DFT results

With PBEsol, we obtain for trigonal Ba2H3I (11-20) (space group P-3m1) (4.4-Å-thick slab) a CBM depth below vacuum of 1.43 eV.

Calculations on tetragonal Al2MoO6 (100) (space group P42/mnm) (9.0-Å-thick slab) with r2SCAN yield a CBM depth below vacuum of 6.74 eV.

With PBEsol, we obtain for the (101) surface of tetragonal strontium hydride fluoride (SrHF) (space group P4/nmm) (13.3-Å-thick slab) a CBM depth below vacuum of 1.73 eV.

With r²SCAN+D3(BJ), we obtain for a sheet of BaBi2O4 (space group R-3m) (2 layers) a CBM depth below vacuum of 2.04 eV.

Calculations on the (010) surface of TaNbP2 (space group Pc) (14.1 Å film) with r2SCAN yield a CBM depth below vacuum of 3.95 eV.

With HSE06, we obtain for the (010) surface of Nb2Te3 (space group P21/m) (5.4 Å film) (remark: doubtful: this k-mesh is coarse for a metal) a CBM depth below vacuum of 4.34 eV.

With r2SCAN, we obtain for the (110) surface of monoclinic aluminum orthoniobate (AlNbO4) (space group C2/c) (8.6-Å-thick slab) a CBM depth below vacuum of 3.85 eV.

With r²SCAN+D3(BJ), we obtain for orthorhombic Hg2MgSe3 (010) (space group Imm2) (12.9-Å-thick slab) a CBM depth below vacuum of 4.83 eV.

With PBEsol, we obtain for hexagonal AsCa (10-10) (space group P-62m) (4.5-Å-thick slab) a CBM depth below vacuum of 2.76 eV.

Calculations on monoclinic Ge2SeTe (010) (space group Cm) (10.1-Å-thick slab) with LAK yield a CBM depth below vacuum of 4.01 eV.

Calculations on the (010) surface of CsSnFBr2 (space group P21/m) (10.9 Å film) with PBEsol yield a CBM depth below vacuum of 2.62 eV.

With LDA, we obtain for a 2D form of monoclinic Ga4SSe3 (space group C2/m) (3L) (remark: doubtful) a CBM depth below vacuum of 4.16 eV.

With LDA, we obtain for a 2D form of orthorhombic InSbTe3 (space group Pnma) (3L) a CBM depth below vacuum of 4.71 eV.

With PBEsol, we obtain for orthorhombic Ag2Se3Sn (010) (space group Fdd2) (19.2-Å-thick slab) a CBM depth below vacuum of 5.06 eV.

Calculations on orthorhombic Ir2NbSb2Y (100) (space group Pmn21) (8.9-Å-thick slab) with rVV10 yield a CBM depth below vacuum of 4.20 eV.

With PBEsol, we obtain for the (001) surface of Mg2GeO4 (space group Fddd) (5.4 Å film) a CBM depth below vacuum of 3.72 eV.

With r2SCAN, we obtain for the (100) surface of InAl4N5 (space group I-4) (10.6 Å film) a CBM depth below vacuum of 4.87 eV.

With HSE06, we obtain for the (100) surface of orthorhombic copper indium disulfide (CuInS2) (space group Pnma) (12.8-Å-thick slab) a CBM depth below vacuum of 4.65 eV. In experiments on CuInS2 (chalcopyrite, I-42d), the electron affinity is 4.04 eV.

With AM05, we obtain for the (11-20) surface of YCuSe2 (space group P3m1) (4.0 Å film) a CBM depth below vacuum of 3.08 eV.

Calculations on Sn_Zr in a sheet of PtSSe3Zr (on 1 of 6 sublattice sites) with PBEsol (remark: doubtful) yield a CBM depth below vacuum of 4.75 eV.

Calculations on the (001) surface of HfFeGe (space group P4/nmm) (6.2 Å film) with PBEsol yield a CBM depth below vacuum of 3.23 eV.

With HSE06, we obtain for monoclinic Rb2SnTe4Zn2 (010) (space group C2/m) (4.4-Å-thick slab) a CBM depth below vacuum of 2.67 eV.

With HSE12, we obtain for orthorhombic Ag2BaGeS4 (001) (space group I222) (4.0-Å-thick slab) a CBM depth below vacuum of 2.96 eV.

With LDA, we obtain for a sheet of Sc2S2BrI (remark: doubtful) a CBM depth below vacuum of 4.42 eV.